Simulation summary

Within LAK on r2SCAN geometries, a Zn atom (bonded to 4 O; 3.55 Å from the defect) at an O vacancy holding two H (charge +2; as one H on metal and a hydroxyl; the missing O was bonded to 2 In and 1 Ga; nearest metals Ga at 1.8 Å, In at 2.4 Å, Zn at 2.9 Å, In at 3.0 Å and In at 3.7 Å) in InGaZnO<sub>4</sub> quenched into the amorphous state at 270 K ps⁻¹ (remark: such values missed their lab check; a learned potential made the glass) is found to have a quadrupole coupling C_Q of ⁶⁷Zn of 29.1 MHz.